Computed values

At the r²SCAN+D4 level, trigonal NeP2 (P-3m1, No. 164) shows a formation energy of 0.04 eV per atom. According to r²SCAN+rVV10, tetragonal BaSe2S (P-42_1m, No. 113) has a formation energy of -1.24 eV per atom. According to DFT (r2SCAN), orthorhombic Al4Cu2LaSi (Pmm2, No. 25) has a formation energy of -0.36 eV per atom. According to DFT (r2SCAN), W3Al2C (P4132) has a formation energy of -0.04 eV per atom. According to hybrid DFT (HSE06), hexagonal InLuO3 (P6_3cm, No. 185) has a formation energy of -2.63 eV per atom. At the DFT (r2SCAN) level, BiAgCs2Cl6 double perovskite (Fm-3m, No. 225) shows a formation energy of -1.59 eV per atom. At the r²SCAN+rVV10 level, tetragonal Bi2CrTi4 (I4/mcm, No. 140) shows a formation energy of -0.24 eV per atom. According to hybrid DFT (HSE06), hexagonal YBaSi4N7 (P6_3mc, No. 186) has a formation energy of -1.35 eV per atom. At the r²SCAN+rVV10 level, cubic AlIn3P4 (P-43m, No. 215) shows a formation energy of -0.44 eV per atom. At the DFT (r2SCAN) level, tetragonal MgAg2GeS4 (I-42m, No. 121) shows a formation energy of -0.63 eV per atom. At the DFT (r2SCAN) level, hexagonal Co19Pr5B6 (P6/mmm, No. 191) shows a formation energy of -0.14 eV per atom. At the DFT (r2SCAN) level, orthorhombic RuB4 (Pmmn, No. 59) shows a formation energy of -0.09 eV per atom.